First-principles data

Ni2CuAl (100) surface (I4/mmm), 5.6 Å film
functional: mBEEF
remark: doubtful: it includes the strain energy of another functional's geometry
surface formation energy: 2.09 J/m^2

Pd2SnP (Pnma), As substituting for P, 1 in 8
functional: DFT (PBEsol)
density of electronic states g(E) within roughly 0.4 eV on either side of the Fermi level: 0.307 states/eV per atom

Ta4Ir5Zn (P4/mmm)
functional: r2SCAN meta-GGA
density of electronic states g(E) within roughly 0.4 eV on either side of the Fermi level: 0.682 states/eV per atom

MgLaAu4Zn2 (10-10) surface (R-3m), 6.4 Å film
functional: vdW-DF-cx
electron work function: 3.94 eV

CrAl (Fd-3m), Mn_Cr, 1 in 16
functional: DFT-LDA
remark: doubtful: the moment doesn't fit the electron count, so bands are partly filled on this k-mesh
calculated largest gap near E_F: 0.375 eV
calculated ε(lowest unoccupied) − ε(highest occupied): 0.000 eV

LuRhSn (P31m), Pt_Rh (next to 6 Lu and 3 Sn), 1 in 9
functional: DFT (PBEsol)
density of electronic states g(E) within roughly 0.4 eV on either side of the Fermi level: 0.511 states/eV per atom

ordered Ga0.8Al0.2P (11-20) surface (R3m), 3.8 Å film
functional: HSEsol
calculated smallest valence-to-conduction band gap at the same k-point: 2.877 eV

MgZnS2 (P3m1), (11-20) surface, 9.7 Å film
functional: HSE12
valence band maximum below the vacuum level: 7.15 eV

RbSrCl3 (P4/mbm)
functional: PET-OMat-S+D3(BJ) (machine-learned potential)
G_H: 9.55 GPa
modulus of elasticity (Hill average): 25.07 GPa
single-crystal elastic constant C11: 29.06 GPa
single-crystal elastic constant C12: 20.11 GPa
single-crystal elastic constant C13: 11.47 GPa
single-crystal elastic constant C33: 60.75 GPa

LiAgPbMnCl6 (R3)
functional: HSE06 hybrid DFT
aggregate shear-wave velocity V_S: 1.487 km s⁻¹
θ_D from elastic constants: 168.9 K

Ta3V2Ni (Cmmm)
functional: r2SCAN meta-GGA
density of electronic states g(E) within roughly 0.4 eV on either side of the Fermi level: 1.105 states/eV per atom
V5Ni–Ta5Ni mixing energy (Cmmm endmembers as reference): -21.55 meV/atom

MgYPd4Sn2 (11-20) surface (R-3m), 11.5 Å film
functional: r2SCAN meta-GGA
surface formation energy: 1.02 J/m^2

ordered AlP0.5As0.25Sb0.25 (Amm2), Al_Sb^{0}, 32-atom cell
functional: r2SCAN meta-GGA
mean radial displacement of the defect's first coordination shell (positive outward): -0.061 angstrom
greatest distance moved by any host atom: 0.390 angstrom

RhTeBr (C2/m), 2D sheet, 1 layer
functional: r²SCAN+D3(BJ)-ATM
enthalpy of formation: -0.57 eV/atom

Ba2SrAu6 (P-31m), Va_Ba^{0}, 27-atom cell
functional: r2SCAN meta-GGA
remark: doubtful: the average over energy may be far from the value at the Fermi level itself, and can even change the other way
density of electronic states g(E) within roughly 0.4 eV on either side of the Fermi level: 0.271 states/eV per atom

CoNi2 (001) surface (I4_1/amd), 10.3 Å film
functional: r2SCAN meta-GGA
electron work function: 4.66 eV

Zr4IrPt (101) surface (P4/mcc), 8.4 Å film
functional: HSE06 hybrid DFT
remark: doubtful: it includes the strain energy of another functional's geometry
surface formation energy: 1.82 J/m^2

Tl4InBr5 (I4/m)
functional: HSE06 hybrid DFT
calculated band gap E_g: 2.60 eV

Nb4NiP (P4/mcc), (101) surface, 7.7 Å film
functional: SCAN+rVV10
remark: doubtful: it includes the strain energy of another functional's geometry
surface formation energy: 2.64 J/m^2

Pt2Si3 (P6_3/mmc), Au_Pt, 1 in 16
functional: HSE06 hybrid DFT
density of electronic states g(E) within roughly 0.4 eV on either side of the Fermi level: 0.227 states/eV per atom

ordered CaLaAg4Si3.5Ge0.5 (Imma), far pair
functional: HSE06 hybrid DFT
density of electronic states g(E) within roughly 0.4 eV on either side of the Fermi level: 0.228 states/eV per atom

PdNi3B2 (110) surface (Fmm2), 7.5 Å film
functional: r2SCAN meta-GGA
electron work function: 4.87 eV

ordered In0.4Al0.6P0.6Sb0.4 (R3m), Cd_In (next to 1 P and 3 Sb), 1 in 8
functional: DFT-LDA
remark: doubtful: the moment doesn't fit the electron count, so bands are partly filled on this k-mesh
total magnetic moment per cell: 0.629 μ_B
largest atomic spin magnetic moment: 0.065 μ_B

UPS (100) surface (P4/nmm), 5.6 Å film
functional: DFT (PBEsol)
surface formation energy: 1.48 J/m^2

Bi5SbS4Te5 (P1)
functional: HSE06+D3(BJ)
calculated largest gap near E_F: 0.941 eV
calculated ε(lowest unoccupied) − ε(highest occupied): 0.941 eV

Ti3SnC (Pm-3m)
functional: PBEsol+DMFT
calculated band gap E_g: 0.00 eV

Ag4In5 (100) surface (C2/m), 15.0 Å film
functional: v2-sregTM
electron work function: 4.17 eV

MgZrPdZn (F-43m), (110) surface, 4.6 Å film
functional: HISS
density of electronic states g(E) within roughly 0.2 eV on either side of the Fermi level: 0.297 states/eV per atom

ordered Cs0.5Rb0.5CdP (P-3m1), Ge_P, 1 in 8
functional: HSE06 hybrid DFT
remark: doubtful
total magnetic moment per cell: 0.000 μ_B
largest atomic spin magnetic moment: 0.000 μ_B

Sc5Ir4Pd (P4/mmm), (110) surface, 4.5 Å film
functional: DFT (PBEsol)
remark: doubtful
density of electronic states g(E) within roughly 0.2 eV on either side of the Fermi level: 0.605 states/eV per atom

CaRh6As4 (P-6m2), P substituting for As (9-fold site), 1 in 12
functional: DFT (PBEsol)
substitutional energy: -0.85 eV

Y3Sc4InN8 (R3m), Va_N^{0} (site 3 of 8), 48-atom cell
functional: DFT (PBEsol)
remark: doubtful
calculated largest gap near E_F: 0.356 eV